| formula | symmetry | theory | E$_{mix}$ (ref. ZrAgIn$_2$ and ZrAgSn$_2$, both P4/mmm) [meV/atom] |
|---|---|---|---|
| ZrAgInSn | Pmmm | PET-OMat-S (machine-learned potential) | -23.62 |